Simulation summary

β-Si3N4(0001) with 6.0 OH and 6.0 NH per nm², C atom (in C12H33N4Zr; bonded to 3 H and N; C-N 1.44 Å; one of 3 alike) of reacted Zr(NEtMe)4 (turned into C12H33N4Zr (with H from the slab, on O)), coverage 0.67 per nm² by r²SCAN ΔSCF on r²SCAN+rVV10 geometries (remark: not checked against measurements; the surface is metastable, as it has a lower form; other products may be lower) → shift in C 1s binding energy from C bonded to 3 H and N in gas-phase Zr(NEtMe)4 (mean over 4 atoms) -0.06 eV, initial-state part of the C 1s shift (relative to C bonded to 3 H and N in gaseous Zr(NEtMe)4, a mean over 4 such atoms) 1.00 eV, final-state (screening) part of the C 1s shift (relative to C bonded to 3 H and N in gaseous Zr(NEtMe)4, a mean over 4 such atoms) -1.06 eV
fluorinated rutile SnO2 (110) facet with 9.3 × 10¹⁴ F atoms/cm², reaction Sn* + 4 F* + NMe3(g) → Sn vacancy + SnF4(NMe3)(g) at a top Sn atom (originally bonded to 5 O and 1 F), 1.29 nm^2 surface supercell by RPBE//r²SCAN+rVV10 (remark: not checked against measurements; sensitive to the slab's thickness) → overall energy of reaction per atom etched 1.77 eV
4H-carborundum in P6_3mc, hexagonal, aluminum-beryllium pair (AlSi–BeSi), 4H polytype, charge 0, spin 1/2, on the hexagonal site of Si and the quasi-cubic site of Si, about Cs symmetry, nucleus: C with 1 Be at 1.80 Å and 3 Si at 1.87 to 1.89 Å, 3.16 Å from the atom with the most spin by r²SCAN on HSE06 geometries (remark: the ground state is unsure; may be spin-contaminated) → net spin within the atom's Voronoi cell 0.049 electrons
anatase TiO2 with 1 Ga for Ti and 1 V for Ti in 16 formula units, lowest arrangement found, stress-free, space group P1, the ideal anatase cell's axes a ≤ b, single domain at 0 K and fixed strain by r²SCAN+rVV10 with PBEsol's Born charges and ε∞ (remark: this method missed its lab check; the cell is polar, so this may be a frozen ferroelectric's response) → lowest principal value of the static dielectric constant κ 28.8, intermediate principal static dielectric constant 47.7, largest principal static dielectric constant 55.8
α-aluminum(III) oxide, interstitial molybdenum (Mo(i)), charge +2, spin 1, about S6 symmetry, nucleus: Al with 6 O at 1.82 to 2.00 Å, 3.71 Å from the atom with the most spin, mean of 6 alike by DD-PBE0 on HSE06 geometries → ²⁷Al CQ -3.00 MHz, net spin within the atom's Voronoi cell 0.002 electrons
OH-terminated m-HfO2(001) (7.6 bridging OH nm⁻²), Cl atom (in CH3AlCl; bonded to Al, and to Hf of the surface; accepting an H bond from O) of the adsorbed product of the step O-H* + AlMe2Cl → O-AlMeCl* + CH4, surface coverage 0.95 nm⁻² by r²SCAN ΔSCF on r²SCAN+rVV10 geometries (remark: not checked against measurements; the product may have lower forms) → Cl 2p3/2 CLS relative to Cl bonded to Al in gas-phase dimethylaluminium chloride -1.72 eV, initial-state part of the Cl 2p3/2 shift (relative to Cl bonded to Al in gaseous AlMe2Cl) -0.20 eV, final-state (screening) part of the Cl 2p3/2 shift (relative to Cl bonded to Al in gaseous AlMe2Cl) -1.52 eV
amorphous In-Ga oxide (In:Ga = 3:1), In atom (bonded to 5 O; to 6 O without the defect; 2.33 Å from the defect) at an O vacancy (charge 0; the missing O was bonded to 3 In and 1 Ga; nearest metals Ga at 1.6 Å, In at 2.0 Å, In at 2.3 Å, In at 2.7 Å and Ga at 3.4 Å) by DFT (r2SCAN) (remark: such values missed their lab check, which had only other elements; a learned potential made the glass; it may ionize in a larger cell) → C_Q (e²qQ/h) of ¹¹⁵In 172 MHz, ηQ 0.06
Au(111) surface carrying 6.9 adsorbed chlorine atoms per nm², with no termination before adsorption, reaction Cl(g) → Cl(surface), 0.87 nm^2 surface supercell by r²SCAN+rVV10 (remark: this method missed its lab check; a rebuilt layer, which a real surface needn't reach) → ΔEr averaged over coverage from 0 to this value -2.51 eV
iridium(IV) oxide in P4_2/mnm, tetragonal, vacancy-mediated migration of silicon, substitutional on the Ir site, paired with V_Ir by DFT (r2SCAN) → Bader charge on Si in the most stable configuration 3.29 e, Si magnetic moment in the lowest-energy configuration 0 μ_B, ground-state relaxation volume -11.7 Å^3, shortest Si-O distance in the lowest-energy state 1.83 Å
rutile titanium(IV) oxide, ruthenium at the titanium position (RuTi), charge +3, spin 1/2, about Cs symmetry, nucleus: Ru with 6 O at 1.74 to 2.13 Å, part of the defect and with the most spin by r²SCAN on HSE06 geometries → net spin within the atom's Voronoi cell 0.699 electrons
diffusion of the interstitial N along the coincidence interface of Al-terminated θ-CuAl2(001) with O-terminated α-quartz SiO2(0001), 3:5 heterointerface supercell, azimuthal angle 15°, misfit strain of 3.5% and -0.4% accommodated in SiO2 by DFT (PBEsol) (remark: the same calculation in r2SCAN missed its lab check; an idealized interface; some host atoms leave their sites in the lowest form) → energy of the defect at the boundary minus that of the same defect in bulk CuAl2 -1.04 eV
nickel monoaluminide in Pm-3m, cubic, Si randomly substituted for Al, 11.8 defects per 100 lattice sites, i.e. 24% of the Al sublattice, static lattice, directionally averaged by LDA + Kubo-Greenwood on PBEsol geometries → residual electrical resistivity 7.6 μΩ·cm, ratio of residual resistivity ρ0 to defect content 0.64 μΩ cm per % of sites
free-standing single-layer hexagonal BN, one impact of a neutral 15 eV Ar atom, 0° incidence (along the normal), aimed 0.1 Å from the top B atom, passing a top B at 0.10 Å and a top N at 1.38 Å, slab temperature 0 K, depths from the uppermost host atom, positive into the slab by r²SCAN molecular dynamics (remark: one trajectory, not a mean) → instantaneous projectile kinetic energy (t = 91.5 fs) 0.89 eV, instantaneous projectile kinetic energy (t = 121.1 fs) 0.90 eV
single W adatom at a square-microfacet (A-type) step on the Re(0001) surface by transition-state theory on r²SCAN+rVV10 (remark: this method missed its lab check on barriers) → rate constant k(25 °C) per path for terrace hops 8700 s⁻¹, rate constant k(100 °C) per path for terrace hops 440000 s⁻¹, rate constant k(250 °C) per path for terrace hops 3.8e+07 s⁻¹, rate constant k(400 °C) per path for terrace hops 4.5e+08 s⁻¹
S interface diffusion at the Cu(111) ∥ Ru(0001) CSL interface, 13:12 coincidence cell, rotation angle 16.1°, Ru strained by -2.7% and -2.7% by DFT (PBEsol) (remark: the same calculation in r2SCAN missed its lab check; an idealized interface) → [-101] diffusion activation energy, migration plus any defect formation 1.45 eV, [1-21] diffusion activation energy, migration plus any defect formation 1.45 eV, activation energy in the easiest direction minus the bulk value -0.17 eV, activation energy in the easiest direction minus the bulk value, plus the segregation energy -0.74 eV
interstitial O near the a-HfO2/a-In2O3 interface, 2.5 Å from interface 1 in a-HfO2, coordinated by 2 Hf and 1 O in the +2 charge state and by 3 Hf in the -2 charge state by hybrid DFT (HSE06) (remark: one site in one model; a metastable level; its depth differs with its charge; this method missed its lab check; includes rebonding) → total mass-weighted displacement, +2/+1 19.3 amu^½ Å
InGaZnO4 (amorphous, surface OH: 6.9 nm⁻²), band of the O-H stretch of OH bonded to Ga (one mode per cell) at the reacting site after the step O-H* + O-AlMe2* → (O)2AlMe* + CH4 (earlier: AlMe3 monomer binds at O-H and loses Me as CH4), supercell cross-section 1.2 nm² by DFT (PBEsol) (remark: such values missed their lab check in r2SCAN+rVV10; one small patch, and a learned potential made the glass; another conformer than in r2SCAN+rVV10; the product may have lower forms) → harm. freq. 3711 1/cm
(0001) face of ruthenium with 25% of its hcp hollows filled by oxygen in a 2×2 superstructure, Si atom (bonded to O and 3 C) of intact adsorbed SiMe3(OH), surface coverage 0.99 nm⁻² by r²SCAN on r²SCAN+rVV10 geometries → Bader effective charge of silicon in the ground state 2.88 e
interstitial carbon at the asymmetric 35.4° Σ27 grain boundary (1 -4 1)/(-11 -4 5) in face-centred cubic iridium, site ranked 3 of 148 by stability with a machine-learned interatomic potential (1 = most stable), 1.06 solute atoms/nm² by PBEsol + Landauer transport (remark: the same calculation in r2SCAN missed its lab check on pure metals' clean boundaries; the solute changed the boundary's structure) → increase in resistance-area product over the clean boundary 0.052 fΩ m², specific resistance (resistance × area) 0.662 fΩ m², mean electron reflection probability for incidence from the (1 -4 1) grain 58.0 %, mean electron reflection probability for incidence from the (-11 -4 5) grain 57.2 %, area-normalized Landauer conductance 0.8696 ×10¹⁵ S/m²
adsorbed RuCl3 on Al/Ru-terminated RuAl(110) by detailed balance with unit sticking on rev-vdW-DF2 (remark: this method missed its lab check on binding energies; some starts fell apart, so it may be short-lived) → base-10 logarithm of the desorption rate constant in s⁻¹ at 200 °C -33.5, base-10 logarithm of the desorption rate constant in s⁻¹ at 300 °C -24.4, base-10 logarithm of the desorption rate constant in s⁻¹ at 400 °C -18.0
bare Cu(111), O atom (bonded to C and Si) of intact adsorbed SiMe(OMe)3, coverage 1.14 per nm² by r²SCAN ΔSCF on r²SCAN+rVV10 geometries (remark: not checked against measurements) → initial-state part of the O 1s shift (relative to O bonded to C and Si in gaseous SiMe(OMe)3, after adding the adsorbate-free surface's work function) 1.72 eV
mixed Cl/F-terminated Si(100)-(2×1) made by exchanging 6.8 Cl per nm² for F on dimers fully capped with one Cl per dimer atom, one impact of a neutral 25 eV Ar atom, θi = 0°, b = 1.31 Å from Si at −2.5 Å and 0.63 Å from Si at −3.8 Å relative to the top, T_slab = 0 K, at max force on the projectile by r²SCAN molecular dynamics (remark: one trajectory, not a mean) → F_net on the projectile 16.1 eV/Å, internuclear distance between the projectile and the closest Si atom 1.79 Å, depth z of the projectile (z = 0 at the topmost host atom, z > 0 below) 1.46 Å, kinetic energy of the projectile 12.22 eV
hafnium(III) nitride in Fm-3m, cubic, Zr replacing Hf at the metal-centered coherent twin boundary (cations on the twin plane), (111), by DFT (r2SCAN) → Q_Bader(Zr), site nearest the fault plane 1.66 e, dNN(Zr), site closest to fault plane 2.335 Å, Q_Bader(Zr), far from the fault 1.82 e, Zr nearest-neighbour distance far from the fault plane 2.305 Å, V_rel (far from the fault) 0.9 Å^3
lone iron adatom on suspended monolayer 1H-WSe2 with one oxygen dopant replacing an Se atom of the upper face, deposited from above, final relaxed position by r²SCAN+rVV10 → Bader charge of Fe 0.53 e, local magnetic moment on the Fe atom from Hirshfeld partitioning 3.63 μ_B, net spin magnetization 4 μ_B, shortest Fe-O distance 2.04 Å, shortest Fe-Se distance 2.46 Å, shortest Fe-W distance 2.72 Å
aluminium in Fm-3m, cubic, vacancy-mediated migration of lithium, substitutional on the Al site, paired with V_Al by DFT (r2SCAN) → Li magnetic moment in the lowest-energy configuration 0 μ_B, ground-state relaxation volume -3.8 Å^3, shortest Li-Al distance in the lowest-energy state 2.81 Å
gallium zinc oxide (amorphous, 1 Ga per 1 Zn), Ga atom (bonded to 4 O; 3.13 Å from the defect) at an O vacancy holding one H (charge +1; as H on metal; the missing O was bonded to 2 Ga and 1 Zn; nearest metals Ga at 1.8 Å, Zn at 2.0 Å, Ga at 3.1 Å, Ga at 3.5 Å and Zn at 3.6 Å) by DFT (r2SCAN) (remark: not checked against measurements; a learned potential made the glass; without the cell's charged background, about 0.2 eV higher per unit of positive charge; with the core hole its sign may differ) → Ga 1s binding energy shift in the initial-state approximation, relative to the Ga mean in the pristine film 0.48 eV, initial-state Ga 1s core-level binding energy shift relative to the same atom in the defect-free structure 0.28 eV
boron monoarsenide in F-43m, cubic, Zr solute atom at an B lattice site, coherent TB on (111),, rotation twin, charge state +1, relative to the same bulk site on the lower-energy side of the polar boundary by r²SCAN (VASP) (remark: not checked against measurements; uncertain by about 0.005 eV from the potential step across the fault) → relative energy of the site in a hexagonally stacked layer 1.1 Å from the fault centre towards the anion-terminated face 0.195 eV, E_site at d = 1.7 Å from the fault center (cation-face side, cubic layer) -0.095 eV, segregation energy E_seg (negative if favorable) in locally cubic stacking, 3.8 Å from the fault center on the anion-face side 0.088 eV, E_site at d = 4.5 Å from the fault center (cation-face side, cubic layer) 0.048 eV, segregation energy E_seg (negative if favorable) in locally cubic stacking, 6.6 Å from the fault center on the anion-face side 0.005 eV
H-terminated Ge(110) (one H per surface Ge atom), etch step Br2(g) → Br (on a further Ge and a further Ge) + Br (on a further H), with the surface's Ge-Ge and Ge-H parted, which frees HBr (the first reaction of Br2 near the Ge-Ge back bond of (*Ge)(*GeH)2GeH), supercell cross-section 1.36 nm² by r²SCAN+rVV10 (remark: not checked against measurements) → binding energy of the reactant to the surface (negative if bound) -0.37 eV, product energy relative to the separated reactants -0.47 eV
amorphous In-Ga-Zn-O (In:Ga:Zn = 1:4:1), Ga atom (neighbours O at 1.82, 1.85, 1.87 and 1.90 Å; nearest metal Zn at 2.98 Å), quenched structure 5, no defects by DFT (r2SCAN) (remark: not checked against measurements; a learned potential made the glass) → Ga 1s binding energy shift in the initial-state approximation, relative to the Ga mean in the pristine film -0.04 eV
the reaction SiH2I2* → SiH2I* + I* on Si-terminated TaSi2(10-12) precovered with 7.9 CH3 per nm², 1.53 nm² cell by harmonic transition-state theory on optB88-vdW//rev-vdW-DF2 (remark: the same calculation in rev-vdW-DF2 missed its lab check on clean surfaces' barriers; the surface itself rearranges; an adsorbed state may be short-lived; it may split as it lands; the layer has a lower arrangement that the search missed; a lower path, on which other bonds change too, may exist; the barrier may be too low, as DFT didn't follow the whole path) → log10 of the forward rate constant in s⁻¹ at 200 °C -9.1, log10 of the forward rate constant in s⁻¹ at 300 °C -5.4, log10 of the forward rate constant in s⁻¹ at 400 °C -2.8
cobalt cluster (2 atoms) on SiO2 (α-cristobalite, (101) surface, 4.9 NH2 per nm²), lowest total energy among the structures sampled, no cluster-surface reaction by HSE06+D3(BJ)//r²SCAN+rVV10 (remark: the same calculation in r2SCAN+rVV10 missed its lab check; may include a change of the surface itself; rests on an intact structure that is metastable against reacting with the surface; the surface is metastable, as it has a lower form) → average adatom–adatom binding energy per atom of the cluster, isolated-adatom reference (positive = attractive) 0.48 eV, E_detach (one atom to an isolated adatom) 0.96 eV, Eb = (E_slab + n E_atom − E_cluster/slab)/n 1.39 eV
ditungsten nitride in I4_1/amd, tetragonal, palladium at the tungsten position (PdW) by RPBE on r²SCAN geometries (remark: not checked against measurements; the host's order may not be its lowest) → solution energy of Pd relative to bulk Pd and bulk W 0.23 eV